We ran DFT-LDA on monoclinic Ta3NbC2Se4 (#8) (remark: doubtful: it includes the strain energy of another functional's geometry) and found that its energy of mixing from Nb2CSe2 and Ta2CSe2 in the R-3m structure is -1.898 meV/atom.